Calculations on vacancy-ordered double perovskite Cs2PdBr6 (Fm-3m) (temperature: 300, carriers: electrons, doping: 19) with DFT (r2SCAN) yield a μe (AMSET, 300 K, second-best axis) of 11 cm2/V·s, a ratio of POP to total scattering rate for electrons in the pristine crystal at T = 300 K of 99 %, an electron POP scattering rate at 300 K (undoped crystal) of 235.2 per ps, an AMSET-calculated mobility at 300 K for an electron concentration of 10¹⁹ cm⁻³ of 32 cm2/V·s, a σ (AMSET, ne = 10¹⁹ cm⁻³, T = 300 K) of 52 S/cm and a peak n-type ZT at 300 K with an assumed lattice thermal conductivity of 0.30. Calculations on Rb2SrTa2O7 (I4/mmm) with hybrid DFT (HSE06) yield a calculated lowest direct bandgap of 4.15 eV. With DFT (r2SCAN), we obtain for manganese ditelluride (Fd-3m) a magnetic moment per atom of 1.02 μB/atom. With r²SCAN+rVV10, we obtain for F6MgPb (R-3) a bulk modulus B0 of 33 GPa. With r²SCAN0, we obtain for calcium fluorosilicate (R-3) a calculated bandgap energy of 11.39 eV. Calculations on CuF8Mo (P42_12) with r²SCAN+U yield a highest magnetic moment on any atom of 0.70 μB and a magnetisation μ0M of 0.00 T. Calculations on SrBe2N2 (I4/mcm) with hybrid DFT (HSE06) yield a calculated lowest direct bandgap of 3.18 eV and a volumetric mass density of 3.77 g/cm3. With r²SCAN+U, we obtain for AlLi2MoO4 (P-1) (nonmagnetic calculation) a ΔHf of -2.48 eV/atom. Calculations on O3RuTl (P-31m) with DFT (r2SCAN) yield a volume per atom of 22.2 Å³ per atom. With hybrid DFT (HSE06), we obtain for Tl2AuSbSe4 (I-42m) a calculated lowest direct bandgap of 0.99 eV. With hybrid DFT (HSE06), we obtain for sodium manganese trifluoride (Pnma) a calculated lowest direct bandgap of 5.03 eV and a volumetric mass density of 3.49 g/cm3. Measurements on it find a density of 3.492 g/cm³ (X-ray density). Calculations on IO4PTh (P2_1/c) with r²SCAN+rVV10 yield a bulk modulus B0 of 31 GPa.